First-principles data

With r²SCAN+rVV10, we obtain for a niobium atom occupying a tantalum lattice site in trigonal HfZrTaS6 (hafnium zirconium tantalum sulfide) in P3m1, no. 156 (1-in-4 replacement) an a-axis length of 3.561 Å, a lattice parameter c of 17.65 Å, a mean distance between the dopant and its 6 nearest neighbours of 2.526 Å and a relative change in mean atomic volume of 0.184 %.
Calculations on a (11-20) film of VTlF2 (about 10 Å thick (on the ordered crystal's own axes), with Ga for the outermost Tl) with GGA-PBEsol yield a workfunction of 3.29 eV.
Calculations on the (110) surface of Ta3NbC in C2/m (9.4 Å film) with r²SCAN+SOC (remark: doubtful: it includes the strain energy of another functional's geometry) yield a surface formation energy of 3.28 J/m2.
With HSEsol, we obtain for a neutral Si vacancy (site 4 of 6) in SnSi3C in Cm (30-atom cell) (remark: doubtful: the cells may differ in a second way, such as a distortion that only some of them made, so their differences needn't come from the stated change) a density of states N(E) averaged over approximately E_F ± 0.4 eV of 0.099 states/eV per atom.